Computed values

1. tetragonal HfNbCP (space group #123): DFT (r2SCAN) volume 14 Å³ per atom
2. monoclinic Ir₄Ni₃PdGe₃Si₅ (space group #6): DFT-PBEsol volume 14 Å³ per atom